Calculated properties

| Crystal | Space group | Case | Theory | Remark | Result |
|---|---|---|---|---|---|
| orthorhombic titanium monosilicide | Pnma, #62 | Sn solute, rich limits set by the pure elements or spontaneous vacancies, ignoring other compounds | RPBE on r2SCAN geometries | the same calculation in r2SCAN missed its lab check | Ti-rich equilibrium activation enthalpy of diffusion via V_Si, with its most stable site as the zero of energy 3.83 eV; equilibrium activation energy Q for diffusion via Si vacancies in the Si-rich limit, measured from its lowest-energy site 5.31 eV |
| O interstitial (O_i) near the interface, m-HfO₂(001) on a-SiO₂ | - | 5.5 Å into the amorphous SiO2 from interface 1, bonded to 1 O at charge +2, bonded to 2 Si at charge -2, Fermi level at the VBM of monoclinic HfO2, against O2 molecules | r2SCAN | one site in one model; includes a wider rearrangement of the stack; the defect moves or rebonds away from this site; its depth differs with its charge; not checked against measurements | formation energy, charge state +2 -1.41 eV |
| a-InGaZnO₄ with OH coverage of 6.9 nm⁻² | - | surface Zn atom (bonded to 3 O, and to O of the adsorbate; 0.8 Å below the adsorbate-free surface's top heavy atom) beside the adsorbed product of the step O-Sn(OMe)3* + H2O → O-Sn(OH)(OMe)2* + MeOH (earlier: Sn(OMe)4 monomer binds at O-H and loses OMe as MeOH), coverage 0.86 per nm² | PBEsol ΔSCF on r2SCAN+rVV10 geometries | its lab check passed, but had no case like this; one small patch, and a learned potential made the glass; the surface is metastable, as it has a lower form; the product may have lower forms | XPS chemical shift of Zn 2p3/2 from the substrate component 0.53 eV |
| orthorhombic iridium monosilicide | Pnma, #62 | Sb solute, rich limits set by the pure elements or spontaneous vacancies, ignoring other compounds | PBEsol on r2SCAN geometries | the same calculation in r2SCAN missed its lab check; this route is in doubt | Ir-rich equilibrium activation enthalpy of diffusion via V_Si, with its most stable site as the zero of energy 3.28 eV; equilibrium activation energy Q for diffusion via Si vacancies in the Si-rich limit, measured from its lowest-energy site 4.74 eV |
| zincblende gallium phosphide | - | missing phosphorus atom, net spin 0 μB at charge +1 and 1 μB at charge 0 | DD-r2SCAN | one charge is never the lowest (negative U); from an extrapolated curve; such barriers missed their lab check, and real ones can be far lower | classical hole-capture energy barrier from the crossing of the configuration-coordinate curves, initial charge 0 0.47 eV |
| p-OSG (SiCOH) with 2 CH3 per 3 Si (cell composition Si₂₇C₁₈O₄₅H₅₄) | - | reaction Si-CH3 + CH3OH → Si-OCH3 + CH4 of one molecule with one Si-CH3 bond, at one 1.84 Å bond picked for a low transition state, with the attacked Si bonded to 3 O and 1 C, and the leaving C to 3 H and 1 Si at angles of 111°, 111° and 112° to the bond | PBE0-D3(BJ) on r2SCAN+rVV10 geometries | the glass is a bond-switching model | calculated band gap E_g at Γ of the pristine host (no molecule present) 7.70 eV; calculated reactant-state energy gap of the cell at the Gamma point (molecule alongside) 6.65 eV; calculated transition-state band gap at Γ 6.58 eV; calculated Γ-point electronic gap of the cell in the reaction's final state 7.51 eV |
| t-ZrO₂ (101) slab in vacuum (P42/nmc, 6 cation layers) | - | indexed on a 3.6 × 3.6 × 5.2 Å cell, with 2 H2O taken up on each face, doped with 1 Ge for Zr per 45 Å² cell, dopants in the outermost cation layer | LDA on r2SCAN+rVV10 geometries | not checked against measurements | solution energy E_sol of Ge from rutile-type GeO₂, with release of monoclinic ZrO₂ -0.232 eV per Ge |
| Si₃H₈* → SiH₃SiH₂* + SiH₃* step on a mixed Ni/Si-terminated NiSi(111) slab carrying 6.9 co-adsorbed Cl per nm² | - | 1.16 nm² cell | rev-vdW-DF2 | this method missed its lab check on clean surfaces' barriers | reverse activation energy relative to the separately adsorbed products 2.63 eV; TS energy vs. gas-phase reactant 1.37 eV |
| alpha-cristobalite SiO₂ (101) surface carrying 4.9 × 10¹⁴ single silanols/cm² | - | band of the symmetric C-H stretch of CH3 bonded to N (6 modes per cell) at the reacting site before the step O-Mo(NMe2)3* → O-MoH(NMe2)2* + MeN=CH2 (earlier: Mo(NMe2)4 binds at O-H and loses NMe2 as HNMe2), 1.6 nm² cell | r2SCAN+rVV10 | not checked against measurements | surface-normal component of the infrared intensity per cell 270 km/mol |
| reaction Ru(CH3)Cp(CO)2* → RuCp(CO)2* + CH3* on Ru(0001) precovered with 1.9 (Cp) per nm² | - | 1.59 nm² cell | RPBE//rev-vdW-DF2 | - | TS energy vs. gas-phase reactant 0.77 eV |
| α-alumina | R3̄c, #167 | nickel interstitial defect, charge +1, spin 1/2, about Ci symmetry, nucleus: O with 4 Al at 1.87 to 2.04 Å and 1 Ni at 2.13 Å, 2.13 Å from the atom with the most spin, mean of 2 alike | r2SCAN on HSE06 geometries | in a test radical the isotropic part was over 25% off the all-electron value | a_iso(¹⁷O) 10.0 MHz; uniaxial hyperfine constant b of the oxygen-17 nucleus (A∥ = a + 2b) -0.60 MHz |
| N_O-H complex near the a-SiO₂/a-InGaZnO₄ interface | - | 3.0 Å into the amorphous InGaZnO4 from interface 1 | HSE06 | one site in one model; the passivant doesn't stay bonded at the defect; its depth differs with its charge; this method missed its lab check | Fermi-contact term A_iso for N-14, atom of highest spin density, q = +3 38.3 MHz |
| cubic boron arsenide | F4̄3m, #216 | under a constant hydrostatic pressure of 8 GPa, in shear on (111) along [11-2], other stresses relaxed, stress and strain counted from the hydrostatic state | PBEsol | - | true stress in shear at 21% strain 15.6 GPa; true stress in shear at 24.5% strain 16.5 GPa; true stress in shear at 28% strain 17.0 GPa; true stress in shear at 31.5% strain 17.5 GPa; true stress in shear at 33.2% strain 17.7 GPa; true stress in shear at 34.1% strain 17.7 GPa |
| cubic osmium monosilicide | Pm3̄m, #221 | free-standing (111) slab, 2.97 nm thick,, 35 atomic layers, both faces Si-terminated, 300 K, current along [1-21] | PBEsol on rescaled r2SCAN geometries | not checked against measurements | ballistic Landauer conductance per unit width at μ − E_F = -0.2 eV 17.6 G₀/nm; ballistic Landauer conductance per unit width at μ − E_F = -0.1 eV 16.1 G₀/nm; ballistic Landauer conductance per unit width at μ − E_F = +0.1 eV 14.5 G₀/nm; ballistic Landauer conductance per unit width at μ − E_F = +0.2 eV 13.4 G₀/nm |
| one Mg atom adsorbed on Si(111) with each topmost Si atom capped by a single Cl | - | - | r2SCAN+rVV10 | this method missed its lab check on metal adatoms; the adatom is metastable, as it's lower once it enters or rearranges the surface | energy of adsorption from the free atom (negative for stable adsorption) -0.970 eV |
| monoclinic (P21/c) ZrO2 with Tb on 12.5% of the cation sites and compensating vacancies on 3.12% of the O sites | - | stress-free, one quasi-random Zr28Tb4O62 cell | PBEsol | not checked against measurements | shortest pseudocubic lattice parameter 5.178 angstrom; intermediate pseudocubic lattice parameter 5.230 angstrom; long-axis lattice parameter of the pseudocubic cell 5.327 angstrom |
| CuAu-I ordered In₀.₅Ga₀.₅As | P4̄m2, #115 | missing indium atom complexed with a tin-on-indium substitution, an ordered alloy, in its lowest form at each charge | r2SCAN | not checked against measurements | lowest diagonal component of the elastic dipole tensor in its principal axes, for charge state -1 and a Fermi level at the valence band edge (positive if it swells the crystal) -16.7 eV; elastic dipole P_mid (intermediate eigenvalue, positive for outward expansion of the crystal), charge -1, E_F = VBM -8.9 eV; largest principal value of the elastic dipole tensor in charge state -1 with the Fermi level at the VBM (positive for lattice expansion) -6.1 eV |
| gas-phase ligand exchange Co(tmeda)Cl2 + SiH2I2 → Co(tmeda)ClI + SiH2ClI | - | tmeda: tetramethylethylenediamine | ωB97M-V//ωB97X-D3(BJ) | not checked against measurements | ΔH of reaction at 298 K -30.0 kJ/mol; free enthalpy of reaction Δ_rG at 100 °C and 1 bar -32.5 kJ/mol; free enthalpy of reaction Δ_rG at 200 °C and 1 bar -33.0 kJ/mol; free enthalpy of reaction Δ_rG at 300 °C and 1 bar -33.5 kJ/mol; free enthalpy of reaction Δ_rG at 400 °C and 1 bar -34.0 kJ/mol |
| monoclinic ZrO2 | P21/c | C on O's site next to Sr on Zr's site, charge -1, spin 1/2, on the O site with 3 Zr at a mean 2.09 Å, about C1 symmetry, nucleus: O with 1 C at 1.44 Å and 3 Zr at 2.22 to 2.25 Å, 1.44 Å from the atom with the most spin | HSE06 | - | p contribution to the site's PAW-sphere spin magnetisation 0.046 electrons |
| clean Ni(111) surface | - | S atom (in C2H5S; bonded to C, and to 3 Ni of the surface) of reacted EtSH (split into C2H5S (on Ni) and H (on Ni)), coverage 1.20 per nm² | r2SCAN on r2SCAN+rVV10 geometries | other products may be lower | ground-state Bader charge of S -0.37 e; final-state Bader charge of S, including the core-hole charge -0.37 e; increase in the adsorbate's Bader electron population with the core hole (an overestimate of the charge transfer) 0.86 |
| gaseous WMe | - | name: methyltungsten | G0W0@ωB97X-D3(BJ)//ωB97X-D3(BJ) | not checked against measurements | binding energy of occupied level 1 counted down from the HOMO, degenerate levels counted once 7.5 eV; binding energy of occupied level 2 counted down from the HOMO, degenerate levels counted once 7.8 eV; binding energy of occupied level 3 counted down from the HOMO, degenerate levels counted once 8.2 eV; binding energy of occupied level 4 counted down from the HOMO, degenerate levels counted once 9.8 eV; binding energy of occupied level 5 counted down from the HOMO, degenerate levels counted once 10.4 eV; binding energy of occupied level 6 counted down from the HOMO, degenerate levels counted once 13.5 eV |
| 4H-SiC(0001̄) with a full H monolayer on the surface C atoms, after 9.2 nm⁻² of the H have been replaced by Cl | - | removal of one surface atom as CCl4(g), 0.98 nm² cell | RPBE//r2SCAN+rVV10 | not checked against measurements; a rebuilt layer, which a real surface needn't reach; an upper bound; on the hexagonally stacked one of this polytype's two terraces | removal energy of the most easily removed site found, with surface species providing any ligands 8.32 eV |
| Hf₀.₂₅Zr₀.₇₅O₂ (polar orthorhombic Pca2₁) doped with Al on 6.25% of the cation sublattice and charge-balanced by vacancies on 1.56% of O sites | - | stress-free, one quasi-random Zr23Hf7Al2O63 cell | HSE06 on r2SCAN+rVV10 geometries | not checked against measurements | calculated energy band gap (counting any defect levels) 5.17 eV |
| gallium zinc oxide (amorphous, 5 Ga per 1 Zn) | - | Ga atom (bonded to 4 O; to 5 O without the defect; 2.71 Å from the defect) at interstitial H (charge -1; as H on metal; nearest metals Ga at 1.6 Å, Ga at 2.6 Å, Ga at 2.7 Å, Ga at 2.8 Å and Zn at 2.9 Å) | LAK on r2SCAN geometries | such values missed their lab check; a learned potential made the glass; usually not the lowest form at this charge | ⁷¹Ga quadrupolar coupling constant C_Q 20.1 MHz |
| cubic cobalt disilicide | Fm3̄m, #225 | random substitution of silicon by cobalt, 2.9 per 100 lattice sites, or 4% of the Si sites, begun with parallel moments | LDA on PBEsol geometries | - | DOS at E_F 0.41 states/(eV atom) |
| cubic rhodium aluminide | Pm3̄m, #221 | copper diffusing by the vacancy mechanism, on Al's site, paired with a vacancy of Al | optB86b-vdW on r2SCAN geometries | not checked against measurements | E_b(solute–vacancy), with E_b > 0 for attraction -0.14 eV |
| rhombohedral barium titanate | - | zinc-on-titanium substitution | DD-RSH-CAM | - | nearest-neighbour distance d_NN of Zn (neighbour: O), charge +2 1.89 angstrom; Zn displacement from the ideal lattice site, charge state +2 0.35 angstrom; nearest-neighbour distance d_NN of Zn (neighbour: O), charge +1 1.89 angstrom; Zn displacement from the ideal lattice site, charge state +1 0.59 angstrom; nearest-neighbour distance d_NN of Zn (neighbour: O), charge 0 1.99 angstrom; Zn displacement from the ideal lattice site, charge state 0 0.32 angstrom |
| indium zinc oxide (amorphous, 5 In per 1 Zn) | - | In atom (neighbours O at 2.02, 2.19, 2.28, 2.30 and 2.64 Å; H at 1.83 Å; nearest metal In at 3.17 Å; 1.83 Å from the defect) at interstitial H (charge -1; as H on metal; nearest metals In at 1.8 Å, In at 2.3 Å, In at 2.4 Å, In at 3.6 Å and In at 3.7 Å) | LAK ΔSCF on r2SCAN geometries | not checked against measurements; a learned potential made the glass; usually not the lowest form at this charge; includes a lasting rearrangement of the glass; without the cell's charged background, about 0.2 eV higher per unit of positive charge | In 3d core-level shift (CLS) from the mean In binding energy in the pristine film 0.31 eV |
| H-precovered AlN(0001), reaction site excepted | - | reaction Ga(C2H5)3(g) + NH2* → NH(Ga(C2H5)2)* + C2H6(g) (exchange with a surface group; the two bonds swap partners) at a surface Al atom, H on three top atoms in four, a neighbouring Al bears H, 1.00 nm² cell | transition-state theory on rev-vdW-DF2//r2SCAN+rVV10 | not checked against measurements; a higher saddle may lie on the way; a lower path may exist; the saddle covers only a later part of the step; the saddle may be that of another motion; the surface rearranged as it relaxed | base-10 logarithm of the rate constant (s⁻¹) at 1100 °C, with an intermediate as the initial state 9.2; base-10 logarithm of the rate constant (s⁻¹) at 1350 °C, with an intermediate as the initial state 9.9; base-10 logarithm of the rate constant (s⁻¹) at 1600 °C, with an intermediate as the initial state 10.4 |
| BN | P63/mmc | layered hexagonal structure, in tension along [2-1-10], other stresses relaxed | r2SCAN+rVV10 | - | separation of the boron–nitrogen neighbours most extended by the load at 12.5% applied tensile strain 1.562 angstrom; separation of the boron–nitrogen neighbours most extended by the load at 15% applied tensile strain 1.589 angstrom; separation of the boron–nitrogen neighbours most extended by the load at 17.5% applied tensile strain 1.617 angstrom; separation of the boron–nitrogen neighbours most extended by the load at 18.8% applied tensile strain 1.631 angstrom; separation of the boron–nitrogen neighbours most extended by the load at 20% applied tensile strain 1.645 angstrom; separation of the boron–nitrogen neighbours most extended by the load at 22.5% applied tensile strain 1.674 angstrom |
| As substituting for Si at the coincidence interface of Si-terminated CoSi2(111) with N-terminated wurtzite AlN(000-1) | - | one solute atom per 1.10 nm², matched at 9:13 surface cells, rotated by 13.9°, AlN strained by 0.7% and 0.7% | RPBE | the same calculation in r2SCAN missed its lab check; an idealized interface, with no sites tried inside the AlN; the conductor would break within itself first | free-surface minus interface segregation energy per solute atom (Rice-Wang, negative = embrittling), with the solute on the CoSi₂ fracture surface -0.96 eV |
| exit-channel complex of the gas-phase Ti(CH₃)Cl₃ + NH₂ → Ti(CH₂)Cl₃ + NH₃ abstraction | - | doublet | PW6B95-D3(BJ)//ωB97X-D3(BJ) | not checked against measurements | relative enthalpy ΔH at 298 K (isolated reactants taken as zero) -92.9 kJ/mol |